Simulation summary

formula	space group	system	functional	remark	E<sub>vac</sub> − E<sub>F</sub> [eV]
ScNi2Sb	P63/mmc	(10-10) surface, 7.2 Å film	EV93	-	3.15
Ti3Ta2C4	C2/m	(001) surface, 13.0 Å film	r2SCAN+SOC	-	3.80
Mn<sub>3</sub>Rh	-	(111)-oriented film, with a thickness of about 8 Å	optPBE-vdW	-	5.13
(110)-oriented Pt<sub>2</sub>ScZn surface	P4/mmm	d<sub>slab</sub> = 4.7 Å	HSE	-	4.09
(001)-oriented GaNbZn surface	P4/nmm	d<sub>slab</sub> = 13.6 Å	HSE	doubtful	4.26
CoLaP<sub>2</sub>Pd	-	(110)-oriented film, thickness ≈ 8 Å, indexed as {100} in the underlying tetragonal cell	optB88-vdW	-	3.96
CoTeS	-	B substituting for S in a sheet, 1 in 12	DFT-LDA	doubtful	4.66
Au<sub>5</sub>Ta	-	(10-10)-oriented film, approximately 13 Å in thickness, {11-20}-oriented in the parent hexagonal frame, copper in place of the outermost gold	r²SCAN	-	4.84